Simulation summary

formula	symmetry	system	functional	electron effective mass m* [m_0]
Cu2GaAlSe2S2	P1	-	PBEsol	0.13
LiCuGa₂Se₂S₂	C2	-	r2SCAN+rVV10	0.20
V₂WO₈	Cm	-	PBEsol	1.18
MgHg3Zn2S2Se4	P1	-	HSE06	0.11
magnesite (MgCO3)	R-3c	+1.5% biaxial strain in the (0001) plane	PBEsol	1.17
BaPbF₄	P4/mmm	-	LDA	0.51
LiGaSnS4	I-4	-	HSE06	0.39
Rb₂CdF₄	I4/mmm	-	MGGAC	0.53